crystal, space group, case, theory, atomic volume [Å³ per atom]
CrPt₈Ba₈Te₇O₄₈, P312, NM calculation, r2SCANh, 15.2
BiTmPo₃, R3̄m, NM calculation, r2SCAN+rVV10, 36.6
Cu₇Pt₂, Fmmm, -, r2SCAN, 12.4
KCa7Sn4Se16, C2/m, -, HSEsol, 28.7